First-principles data

- gas-phase reaction TaCl3(NMe2)2 → TaCl2(NMe2)2 + Cl: PBE0-D3(BJ) Ta-Cl distance to the leaving ligand in the reactant 2.385 Å, total Wiberg-Mayer bond order to the leaving ligand 0.75, relaxed force constant of the bond that breaks 170 N/m, Bader charge on the leaving ligand in the reactant -0.65 e, electronic dissociation energy to unrelaxed fragments 501 kJ/mol